Simulation summary

Formula	Space group	Case	Theory	Remark	Result
cubic NaFe₅O₈	P4₃32	element: O, hole: whole	r2SCAN, with a whole hole	-	first inflection of the O K edge with a whole hole 529.5 eV; first peak of the O K edge with a whole hole 531.8 eV; cross-section at the first peak of the O K edge with a whole hole 0.685 Mb; tallest peak of the O K edge with a whole hole 540.5 eV
orthorhombic CuBS₂	C222	(101)-oriented surface	r2SCAN	-	ionization potential 5.48 eV
orthorhombic CaOs₂O₆	Pnma	-	r2SCANh	-	theoretical band gap 1.42 eV
tetragonal ZrCo₅Rh₄	P4/m	double counting: fixed, bands: r2scan, kelvin: 300	r2SCAN+DMFT at 300 K with a fixed double counting	-	magnetic ions' share of the states at the poorer edge of the gap by DMFT, taken as 0 if there is no gap or a wide band sets it 0.00 %
V7CrGa4N4	P63mc	-	r2SCAN	-	volume 11.6 Å³ per atom
triclinic NiGeRuO₅	P1̄	-	r2SCAN+U	-	density 6.52 g/cm³; energy above competing phases 56 meV/atom
triclinic K₁₄AgBiO₄(PO₄)₄	P1	(120)-oriented surface	r2SCAN	-	surface energy 0.31 J/m²
monoclinic Cs₃Bi₂Cu₃S₆	P2₁/c	-	r2SCANh	-	volume 27.3 Å³ per atom
Ti4MoNi3	Cmcm	-	PBEsol	-	energy of formation -0.32 eV per atom
CdTi2Se4	Fd-3m	-	r2SCAN	-	energy of formation -1.14 eV per atom
orthorhombic calcium scandium oxide	Pmmn	-	HSE06	-	theoretical band gap 5.34 eV
tetragonal La₂Sc₃Ni₅	P4/nmm	-	r2SCAN	-	net moment 0.00 μB per atom
orthorhombic Nb₃CrMn₂Si₃	Amm2	-	r2SCAN	-	energy of formation -0.55 eV per atom
LiSr3Ni2N3	Cccm	-	r2SCAN	-	bulk modulus 77 GPa
monoclinic V₅O₆	C2/m	-	r2SCAN	-	volume 10.0 Å³ per atom
orthorhombic KBiO₂	Fdd2	-	optB86b-vdW	-	net moment 0.00 μB per atom
(H3O)Ru3O6(SO4)2	R3m	-	HSE06	-	theoretical band gap 0.00 eV
tetragonal CaPd₄Si₂	P4₂/mnm	-	isotropic Eliashberg theory in r2SCAN	-	superconducting temperature by isotropic Eliashberg theory in r2SCAN 0.2 K
orthorhombic Li₂NiN	Cmcm	-	PBEsol	-	volume 10.2 Å³ per atom
rhombohedral Sr₂CaHf₃(BO₃)₆	R3	-	PBE0	-	energy of formation -3.08 eV per atom
tetragonal Sn₄As₂Se	I4/mmm	-	r2SCAN+rVV10	-	density 6.27 g/cm³; energy above competing phases 235 meV/atom; cohesive energy 3.20 eV/atom; states at Fermi level 0.47 per eV per atom
monoclinic Cu₅O₇	C2/c	-	r2SCAN	-	density 6.00 g/cm³; cohesive energy 3.90 eV/atom; states at Fermi level 0.261 per eV per atom
orthorhombic Pt₃Si	Pnma	-	r2SCAN	-	net moment 0.00 μB per atom
La21Mn8Sn7C12	Fm-3m	-	r2SCAN	the magnetic order is undecided	largest atomic moment 2.17 μB; magnetisation 0.00 T; size of the spin polarisation at Fermi level 0.00 %; lead of parallel spins over the best other order -13 meV per magnetic atom